{"formula": "zincblende GeSi", "sg": "F-43m", "case": "vacancy–P complex (v_Si–P_Si), an ordered alloy, charge 0, spin 1/2, about C1 symmetry, nucleus: Ge with 3 Si at 2.40 to 2.41 Å, with the most spin", "xc": "PBEsol on HSE06 geometries", "remark": "the ground state is unsure; the isotropic part lacks core polarization", "⁷³Ge Fermi contact hyperfine interaction [MHz]": -136, "⁷³Ge anisotropic hf coupling A_aniso (A∥ = A_iso + 2A_aniso) [MHz]": -12.5}
{"formula": "alpha-quartz GeO2", "sg": "P3121", "case": "N dopant on an O site (N_O), charge +1, spin 1, about C1 symmetry, nucleus: Ge with 3 O at 1.71 to 1.73 Å and 1 N at 1.93 Å, 1.93 Å from the atom with the most spin", "xc": "DFT-HSE06", "remark": "a lower, rearranged state exists; the isotropic part lacks core polarization", "⁷³Ge Fermi contact hyperfine interaction [MHz]": 9.19, "⁷³Ge anisotropic hf coupling A_aniso (A∥ = A_iso + 2A_aniso) [MHz]": 0.30}
{"formula": "diamond-cubic Ge", "sg": "Fd-3m", "case": "vacancy of Ge next to interstitial O, at the measured lattice, charge -1, spin 1/2, about Cs symmetry, nucleus: Ge with 4 Ge at 2.45 to 2.49 Å, 7.51 Å from the atom with the most spin", "xc": "PBEsol on HSE06 geometries", "remark": "probably depends on the cell's size; sensitive to the k-mesh; the isotropic part lacks core polarization", "⁷³Ge Fermi contact hyperfine interaction [MHz]": -11.2, "⁷³Ge anisotropic hf coupling A_aniso (A∥ = A_iso + 2A_aniso) [MHz]": -0.65}